intermetallic CoNiCu (Imm2, No. 44) by DFT-PBE -> net magnetic moment μ 0.8 μB per atom
silver lithium chloride AgLiCl2 (R-3m, No. 166), under uniaxial strain of -0.5% in the [0001] direction by DFT-PBEsol -> length of lattice vector a 3.733 Å, lattice parameter c 18.38 Å, D_calc 4.170 g/cm³, average nearest-neighbor distance 2.610 Å, shortest Ag nearest-neighbour distance 2.718 Å, maximum first-shell bond length around silver 2.718 Å
lutetium aluminum arsenide Lu2AlAs3 (P-6m2, No. 187) by DFT-PBEsol -> heat of formation -0.9 eV per atom
SnZnSSe, freestanding sheet, uniaxial ΔL/L0 = +2% along the in-plane direction orthogonal to a shortest lattice vector by DFT-PBEsol -> in-plane strain perpendicular to the loading direction -0.538 %
CSi3 (P3m1), -2.4% uniaxial strain along [0001] by DFT-PBE -> average volume per atom 15 Å3/atom
SnGeSeTe (Pmn21) by rev-vdW-DF2 (remark: doubtful: the gap is so narrow that the bands may be inverted) -> me* 0.24 m₀
Li6NbAsO8 (P2) by SevenNet-l3i5 (machine-learned potential) -> lowest zone-center optical phonon frequency (negative if imaginary) 90.22 cm^-1
ordered In0.5Ga0.5S (P4/mmm, No. 123) by DFT-r2SCAN -> C33 140.0 GPa, C44 25.74 GPa, Hill-averaged Poisson ratio 0.316, longitudinal wave velocity of the polycrystalline aggregate 4.601 km s⁻¹, transverse elastic wave velocity in the polycrystal 2.385 km s⁻¹, θD from elastic constants 291.7 K